Computed values

hexagonal AgBaAs (P6_3/mmc, hexagonal) by DFT-PBE => energy of formation -0.81 eV/atom
tetragonal AlGaAg2S4 (I-4, tetragonal) by DFT-PBEsol => energy of formation -0.64 eV/atom
HfZrCN (P3m1) by SCAN (remark: doubtful: it includes the strain energy of another functional's geometry) => energy of formation -1.39 eV/atom
orthorhombic ordered Ba0.5Sr0.5O2 (Pmmn, orthorhombic), 2/2 SL by DFT-PBEsol => energy of formation -1.97 eV/atom
monoclinic NbTaScLaO8 (Cm, monoclinic), 1/1 SL by r2SCAN+D3(BJ)-ATM (remark: doubtful: it includes the strain energy of another functional's geometry) => energy of formation -3.37 eV/atom
Bi2Te3, sheet by r2SCAN+rVV10 => energy of formation -0.21 eV/atom
monoclinic PdNiPt2Ge4 (Pm, monoclinic), 1/1 SL by DFT (r2SCAN) (remark: doubtful: it includes the strain energy of another functional's geometry) => energy of formation -0.40 eV/atom
tetragonal Cu4Ag2PtNi (P4/mmm, tetragonal), 1/1 SL by DFT (r2SCAN) (remark: doubtful: it includes the strain energy of another functional's geometry) => energy of formation 0.06 eV/atom
monoclinic Re2NbTi (C2/m, monoclinic) by DFT (r2SCAN) => energy of formation -0.31 eV/atom
trigonal Ga2InPSb2 (P3m1, trigonal) by DFT-PBE (remark: doubtful: it includes the strain energy of another functional's geometry) => energy of formation -0.18 eV/atom
orthorhombic Nb2TiZrSi4 (Pmmm, orthorhombic), 1/1 SL by DFT-PBE => energy of formation -0.44 eV/atom
monoclinic Sn2Ge2SSeTe2 (Pm, monoclinic), 4/4 SL by DFT (LDA) => energy of formation -0.20 eV/atom